Simulation summary

compound & symmetry & case & theory & remark & result \\
\hline
CaF₂ & Fm3̄m & cleavage along the (100) plane, fluorite-type structure, symmetric cut through a split atomic plane, F-terminated on both sides & DFT (r2SCAN) & this cut was chosen for its relaxed work, and a flat one may break fewer bonds; on a k-mesh that may miss the band edges & calculated band gap at a rigid opening of 0.15 Å 7.70 eV; calculated band gap at a rigid opening of 0.3 Å 7.28 eV; calculated band gap at a rigid opening of 0.45 Å 6.91 eV; calculated band gap at a rigid opening of 0.6 Å 6.57 eV; calculated band gap at a rigid opening of 0.8 Å 6.21 eV; calculated band gap at a rigid opening of 1.05 Å 5.90 eV \\
WSe₂ & P6₃/mmc & 2H, uniaxial tensile stress along [101̄0] & r²SCAN+rVV10 & on a k-mesh that may miss the band edges & calculated band-gap energy at 12.5% tensile elongation 0.56 eV; calculated band-gap energy at 15% tensile elongation 0.50 eV; calculated band-gap energy at 17.5% tensile elongation 0.45 eV; calculated band-gap energy at 20% tensile elongation 0.43 eV; calculated band-gap energy at 22.5% tensile elongation 0.42 eV; calculated band-gap energy at 25% tensile elongation 0.44 eV \\
ScN & Fm3̄m & cleavage along the (100) plane, separated between two adjacent mixed Sc–N layers, originally 2.25 Å apart & DFT (r2SCAN) & on a k-mesh that may miss the band edges & calculated band gap at a rigid opening of 0.15 Å 0.39 eV; calculated band gap at a rigid opening of 0.3 Å 0.37 eV; calculated band gap at a rigid opening of 0.45 Å 0.36 eV; calculated band gap at a rigid opening of 0.6 Å 0.35 eV; calculated band gap at a rigid opening of 0.8 Å 0.34 eV; calculated band gap at a rigid opening of 1.05 Å 0.34 eV \\
Ga₂O₃ & C2/m & cleavage along the (010) plane, β-gallia type with a > c > b and β = 104°, separated between planes 1.52 Å apart, Ga and O outermost on each cleaved face & DFT (r2SCAN) & on a k-mesh that may miss the band edges & calculated band gap at a rigid opening of 1.4 Å 0.53 eV; calculated band gap at a rigid opening of 1.9 Å 0.18 eV; calculated band gap at a rigid opening of 2.6 Å 0.07 eV; calculated band gap at a rigid opening of 3.6 Å 0.06 eV \\
MgAl2O4 & Fd-3m & cleavage on the (111) plane, spinel structure, cut between atomic planes 0.58 Å apart, with Mg outermost on one side and Al on the other & DFT (r2SCAN) & on a k-mesh that may miss the band edges & calculated band gap at a rigid opening of 1.4 Å 0.39 eV; calculated band gap at a rigid opening of 1.9 Å 0.00 eV; calculated band gap at a rigid opening of 2.6 Å 0.00 eV; calculated band gap at a rigid opening of 3.6 Å 0.00 eV \\